{"formula": "NiTi2S4", "sg": "C2/m, No. 12", "xc": "r2SCAN", "bulk modulus [GPa]": 79}
{"formula": "KIn3Ta3WO12", "sg": "R-3m, No. 166", "xc": "r2SCAN", "bulk modulus [GPa]": 143}
{"formula": "Mg3AsP", "sg": "P3m1", "xc": "r2SCAN+rVV10", "bulk modulus [GPa]": 63}
{"formula": "NaSn2As2", "sg": "R-3m, No. 166", "xc": "LDA", "bulk modulus [GPa]": 42}
{"formula": "Ac4TeSeS4", "sg": "Pmma, No. 51", "xc": "r2SCAN+rVV10", "bulk modulus [GPa]": 55}
{"formula": "La4SiTe3", "sg": "Cmmm", "xc": "r2SCAN", "bulk modulus [GPa]": 56}
{"formula": "BaZr4N5", "sg": "C2/m", "xc": "r2SCAN", "bulk modulus [GPa]": 102}
{"formula": "Ho2Pt", "sg": "Pnma, No. 62", "xc": "r2SCAN", "bulk modulus [GPa]": 79}
{"formula": "ZrNbGa4", "sg": "C2/m, No. 12", "xc": "r2SCAN", "bulk modulus [GPa]": 122}
{"formula": "Al4BiSb3", "sg": "Pmn21, No. 31", "xc": "r2SCAN+rVV10", "bulk modulus [GPa]": 55}
{"formula": "TaAlSi38C40", "sg": "Pmm2, No. 25", "xc": "r2SCAN+rVV10", "bulk modulus [GPa]": 226}
{"formula": "Na2CoTeO6", "sg": "R3", "xc": "r2SCAN+U", "bulk modulus [GPa]": 92}
{"formula": "Ba4Pt4CdZn2In", "sg": "P222, No. 16", "xc": "PBEsol", "bulk modulus [GPa]": 48}
{"formula": "PmTa26C27", "sg": "P-3m1, No. 164", "xc": "r2SCAN", "bulk modulus [GPa]": 327}
{"formula": "Zn3Be4O7", "sg": "Cmc21, No. 36", "xc": "r2SCAN", "bulk modulus [GPa]": 186}
{"formula": "RaNi4O8", "sg": "R-3m, No. 166", "xc": "r2SCAN+U", "bulk modulus [GPa]": 95}